r2SCAN+U gives palladium cobalt oxide delafossite (at 300 K) (remark: metallic, and in good metals electrons carry most of the heat; the lattice part leaves out scattering by electrons, so may be too high) an electronic part of the thermal conductivity (WF law, r2SCAN, 300 K) of 140 W/m-K, a lattice thermal conductivity along the a axis of 120 W/m-K, a lattice thermal conductivity along the b axis of 120 W/m-K and a κ_lat (c axis) of 120 W/m-K.
r2SCAN+U gives rhombohedral platinum cobalt oxide (space group R-3m) (at 300 K) (remark: metallic, and in good metals electrons carry most of the heat; the lattice part leaves out scattering by electrons, so may be too high) an electronic part of the thermal conductivity (WF law, r2SCAN, 300 K) of 190 W/m-K, a phonon thermal conductivity (κph) of 130 W/m-K, a lattice contribution to thermal conductivity in the isotopically pure limit of 130 W/m-K, a lattice thermal conductivity including grain-boundary scattering (100 nm grains) of 47 W/m-K, a lattice heat diffusivity of 47 mm²/s, a volumetric heat capacity at constant volume of 2.80 MJ/(m³ K) and an anharmonic phonon line width in % of frequency (heat-capacity-weighted average) of 0.23.
r2SCAN gives orthorhombic YGe2 (space group Cmmm) (at 300 K) (remark: metallic, and in good metals electrons carry most of the heat; the lattice part leaves out scattering by electrons, so may be too high) a Wiedemann–Franz estimate of κe at T = 300 K of 13 W/m-K, an intragranular κ_lat along the a axis (grain size 100 nm) of 1.5 W/m-K, a b-axis lattice thermal conductivity of a single 100 nm grain of 0.61 W/m-K and an intragrain lattice thermal conductivity along c for a grain size of 100 nm of 1.9 W/m-K.
r2SCAN predicts that orthorhombic Ni5Al3 (space group Cmmm) (at 300 K) (remark: metallic, and in good metals electrons carry most of the heat; the lattice part leaves out scattering by electrons, so may be too high) has a Wiedemann–Franz estimate of κe at T = 300 K of 59 W/m-K, a lattice thermal conductivity along the a axis of 13 W/m-K, a lattice thermal conductivity along the b axis of 13 W/m-K and a κ_lat (c axis) of 11 W/m-K.